Computed values

[r2SCAN with spin–orbit coupling] LiScI4 (space group C2/m): valence-band spin-splitting energy = 0.00 meV, valence-band linear Rashba/Dresselhaus spin-splitting coefficient = 0.00 eV Å, conduction-band spin splitting = 0.00 meV, k-linear conduction-band spin-splitting coefficient = 0.00 eV Å
[r2SCAN+rVV10] Cs3NaPt2(CN)8·3H2O (space group C2/c): average volume per atom = 16 Å^3/atom
[HSE06] La(SeO4)Cl (space group C2/m): calculated Eg = 5.0 eV
[r2SCAN] Ca3Ir2As3 (space group Cmcm): Ca 3d partial density of states at the Fermi level per eV per Ca atom = 0.28, Ir 5d partial density of states at the Fermi level per eV per Ir atom = 0.65, As 4s partial density of states at the Fermi level per eV per As atom = 0.026, As 4p partial density of states at the Fermi level per eV per As atom = 0.37